Calculated properties

6H-ZnS, P_S (site 3 of 3), 5.56% P-doped / DFT (r2SCAN) / lattice parameter a: 3.801 Å / length of lattice vector c: 18.77 Å / average bond length at the dopant site (4 nearest neighbors): 2.306 Å / per-atom volume change ΔV/V_0: 0.060 %
CdMg3 (Pm-3m) / DFT (PBE) / average volume per atom: 21.9 Å³/atom
BiNaSe2(001) slab (Fd-3m), 12.1-Å-thick slab / HSE06@PBE / E_vac − E_CBM: 3.25 eV
CoICl, sheet / optB86b-vdW / electronic density of states near the Fermi level (within about 0.4 eV): 0.911 states/eV per atom / spin polarization near E_F: -14.95 % / largest single-site spin moment (m_max): 2.233 μB